* low-density non-crystalline InGaZnO<sub>4</sub> (mass density 5.53 g/cm³), H atom (of a hydroxyl; nearest O at 0.964 and 2.50 Å; its O has In at 2.15 Å (which has 6 O), In at 2.19 Å (6 O), In at 2.48 Å (6 O)) at interstitial H (charge +1; as a hydroxyl; nearest metals In at 2.6 Å, Zn at 2.7 Å, In at 2.8 Å, Ga at 3.0 Å and In at 3.1 Å): LAK on r²SCAN geometries (remark: such values missed their lab check, which had only other elements; a learned potential made the glass) ²H QCC (C_Q) 0.309 MHz, quadrupolar asymmetry parameter η<sub>Q</sub> 0.03